DFT results

According to r2SCAN meta-GGA, antisite C on the Si sublattice paired with an As substitutional on Si (CSi–AsSi) in 4H-SiC (4H polytype, charge +1, C1 symmetry, local vibrational mode: the 4th highest of 6 found about its light atoms, mostly of atoms other than the defect's C, in a phonon gap) (remark: its lab check passed, but had no case like this; the defect has a further local mode, which wasn't calculated) has a harmonic vibrational frequency shift on substituting ¹³C for the defect's ¹²C of -2.8 1/cm.